Computed values

With r2SCAN + one-dimensional multiphonon theory with HSE06 coupling, we obtain for Y(Hf) in ordered Hf0.5Zr0.5O2 (Pc) (M_tot = 2 μ_B at q = +1, M_tot = 1 μ_B at q = 0, metastable state at q = 0) (remark: the same atoms are lower as another defect; one charge would lose its carrier to a band; the host also self-traps holes; from an extrapolated curve; near or past the s-wave limit, so it only shows fast capture; such values missed their lab check badly, and real capture can be far faster) a direct non-radiative multiphonon capture cross-section for holes at 300 K, defect initially in charge state 0 of 2.1e-17 cm². Calculations on gaseous C2N2 (name: cyanogen) with ωB97X-D3(BJ) yield a Hirshfeld charge q(N) per atom of -0.14 e and a Hirshfeld charge q(C) per atom of 0.14 e. Calculations on an O atom (bonded to 3 In; 3.35 Å from the defect) at interstitial H (charge -1; as H on metal; nearest metals In at 1.7 Å, In at 2.2 Å, Zn at 2.3 Å, Zn at 3.4 Å and In at 3.5 Å) in amorphous In-Ga-Zn oxide (In:Ga:Zn = 10:1:1) with r2SCAN (remark: not checked against measurements; a learned potential made the glass; usually not the lowest form at this charge; includes a lasting rearrangement of the glass; without the cell's charged background, about 0.2 eV higher per unit of positive charge; with the core hole its sign may differ) yield an initial-state O 1s core-level shift (CLS) from the mean O binding energy in the defect-free film of 0.10 eV and an O 1s binding energy shift in the initial-state approximation, relative to the same atom without the defect of 0.08 eV. Calculations on the reaction O-Hf(MeCp)2(OMe)* → O-HfH(MeCp)2* + H2C=O (β-hydride elimination; following O-H* + Hf(MeCp)2Me(OMe) → O-Hf(MeCp)2(OMe)* + CH4; the grafted Hf is bonded to one O of the surface) on α-cristobalite SiO2(101) with 4.9 single silanols per nm² (1.63 nm² cell) with r2SCAN+rVV10 yield a Bader charge of reacting Hf (TS) of 2.28 e, a Bader charge of reacting C (TS) of 0.99 e, a Bader charge of reacting O (TS) of -1.23 e and a Bader charge of reacting H (TS) of -0.49 e.